{"compound": "Si3N4", "space_group": "P-43m", "method": "r2SCAN", "density ρ [g cm⁻³]": 3.38, "E_coh [eV atom⁻¹]": 5.76, "experimental value": "Si3N4 (hexagonal): cohesive energy 5.93 eV per atom (atomization energy from thermochemical data at 298 K); Si3N4 (β, P63/m): density 3.198 g/cm³ (powder, X-ray density, X-ray diffraction)"}
{"compound": "Co3Mn7O11", "space_group": "Pm", "method": "r2SCAN+U", "density ρ [g cm⁻³]": 5.44, "energy relative to competing phases [meV/atom]": 78}